LuGa2AlO6 (lutetium gallium aluminum oxide) [R-3]; GGA-PBEsol; bulk modulus B_0 176 GPa
Co-Al compound CoAl3 [P63/mmc]; HSE06; bulk modulus B_0 143 GPa